DFT results

When the gas-phase oxidative addition Rh(EtCp) + HF → RhH(EtCp)F is calculated with ωB97X-D3(BJ), the Hirshfeld charge on the Rh in the first reactant is 0.23 e, the F-H distance (reacting bond in the second reactant) is 0.93 Å, the F-H Mayer bond order (reacting bond in the second reactant) is 0.97 and the Hirshfeld charge on the F in the second reactant is -0.22 e. We ran ωB97X-D3(BJ) on the gas-phase oxidative addition Rh(EtCp)(CO) + CH3OH → RhH(CH3O)(EtCp)(CO) and found that its Hirshfeld charge on the Rh in the first reactant is 0.21 e, its O-H distance (reacting bond in the second reactant) is 0.96 Å, its O-H Mayer bond order (reacting bond in the second reactant) is 0.98 and its Hirshfeld charge on the O in the second reactant is -0.26 e.